MgMnSe2 (R3m); r²SCAN+rVV10; cell volume per atom: 25.4 A^3/atom
PbCuF4 (I4/mcm); r²SCAN+U; cell volume per atom: 14.7 A^3/atom
BaCu5ZnP2 (P4/mmm); DFT-r2SCAN; cell volume per atom: 16.2 A^3/atom
PtCu2Au2 (Cmmm); DFT-r2SCAN; cell volume per atom: 15.0 A^3/atom
Ta2Ga5 (P4/mbm); DFT-r2SCAN; cell volume per atom: 16.9 A^3/atom
C16H26N2O7 (P1); r²SCAN+rVV10; cell volume per atom: 8.2 A^3/atom
Ba2AgO2Cl (R-3m); r²SCAN+rVV10; cell volume per atom: 25.6 A^3/atom
SrNiRhSi2 (I-4m2); DFT-r2SCAN; cell volume per atom: 17.3 A^3/atom